Simulation summary

Q: What does r²SCAN give for Ba(NH3)(BH4)2 in Pnma?
A: The hole effective mass along the a axis is 5.8 m₀, the hole effective mass along [010] is 7.0 m₀ and the m*<sub>h</sub>,∥c is 13 m₀.

Q: What does r2SCAN+rVV10 give for Cs<sub>6</sub>InAs<sub>3</sub> in #11?
A: The m*<sub>h</sub>,∥c is 1.9 m₀, the hole effective mass along [010] is 5.4 m₀ and the effective mass of holes normal to the (100) plane is 7.8 m₀.

Q: What does r2SCAN+rVV10 give for C38H34Br2P2Pd in P-1?
A: The hole mass 25° off [1−1−1] is 31 m₀ and the hole mass 19° off [1−11] is 34 m₀.

Task: estimate the r²SCAN result for Na4Sc3TcO8 in R-3m.
Answer: ab-plane hole mass 4.5 m₀ and m*<sub>h</sub>,∥c 20 m₀

Task: estimate the r2SCAN+U+rVV10 result for K<sub>2</sub>LiCoCl<sub>6</sub> in #164.
Answer: ab-plane hole mass 1.4 m₀ and m*<sub>h</sub>,∥c 3.2 m₀

Task: estimate the r2SCAN+U result for nickel(II) selenite in #62.
Answer: hole effective mass along the a axis 2.3 m₀, m*<sub>h</sub>,∥c 3.2 m₀ and hole effective mass along [010] 6.8 m₀

Task: estimate the r2SCAN+rVV10 result for ordered Ba<sub>0.2</sub>Ca<sub>0.8</sub>Se in #12.
Answer: hole mass 22° off [101] 0.75 m₀, hole mass 3° off [10−1] 0.83 m₀ and hole effective mass along [010] 0.84 m₀

Task: estimate the r2SCAN+rVV10 result for CsNbSe<sub>3</sub> in #36.
Answer: hole effective mass along [010] 0.81 m₀, m*<sub>h</sub>,∥c 0.81 m₀ and hole effective mass along the a axis 0.88 m₀

Task: estimate the r2SCAN+rVV10 result for Li2PbThTe4 in P2/m.
Answer: hole effective mass along [010] 0.35 m₀, hole mass 5° off [101] 0.38 m₀ and hole mass 8° off [10−1] 3.2 m₀

Task: estimate the r²SCAN result for monoclinic ytterbium oxide hydroxide.
Answer: hole effective mass along the a axis 2.5 m₀ and hole effective mass along [010] 3.5 m₀

Q: What does r2SCAN+U give for Zn<sub>3</sub>Fe<sub>2</sub>Al<sub>4</sub>O<sub>12</sub> in #12?
A: The hole effective mass along [010] is 5.0 m₀ and the hole mass 11° off [10−1] is 10 m₀.

Q: What does r²SCAN give for SrAg2ZrF8 in Pmmm?
A: The hole effective mass along [010] is 7.1 m₀.

Task: estimate the r2SCAN+U result for Mo<sub>4</sub>O<sub>11</sub> in #9.
Answer: hole effective mass along the a axis 0.98 m₀ and hole effective mass along [010] 1.2 m₀

Task: estimate the r2SCAN+rVV10 result for monoclinic UMg$_2$Tl$_3$Se$_6$ in C2/m.
Answer: effective hole mass along the ab-plane normal 0.42 m₀, hole effective mass along the a axis 2.4 m₀ and hole effective mass along [010] 2.7 m₀

Task: estimate the HSE result for TiMn<sub>2</sub>P<sub>12</sub> in #15.
Answer: hole mass 3.6 m₀, hole effective mass along the lightest direction 2.9 m₀, hole effective mass along the heaviest direction 6.6 m₀, hole density-of-states effective mass 2.5 m₀ and hole effective density of states (Nv) at 300 K 1e+20 cm⁻³

Q: What does r2SCAN+rVV10 give for zinc gallium sulfide in #166?
A: The ab-plane hole mass is 0.66 m₀.